DFT results

1. ZrGe2SiO8 (Pmmm): DFT-HSE06 calculated band-gap energy 2.90 eV
2. MgHfTa2O8 (C2): DFT-PBEsol (remark: doubtful: it includes the strain energy of another functional's geometry) ΔH_f -3.12 eV per atom
3. Hf3Co3Ge2Si (P-62m), on the lattice of Ti3Co3Ge2Si: DFT-PBEsol mean NN distance 2.415 angstrom, average Hf-site bond length (15 nearest neighbors) 2.836 angstrom
4. HfSnNbSe6 (P3m1): rev-vdW-DF2 ΔH_f -0.81 eV per atom
5. HfZrGeO6 (P3m1): DFT-r2SCAN ΔH_f -2.87 eV per atom
6. SiC7 (P-43m), +2% (001) biaxial strain, out-of-plane dimension fixed: HSE06@PBE calculated lowest direct band-gap energy E_dir 3.630 eV
7. LaAgTi2O6 (P4/mmm): DFT-PBE (remark: without LO-TO splitting) top zone-centre optical mode 715 cm^-1
8. BaZrNi8Sn2 (Cmmm), uniaxial [100] strain of -1.5%: DFT-PBEsol density of states N(E) averaged over approximately E_F ± 0.4 eV 0.960 states/eV per atom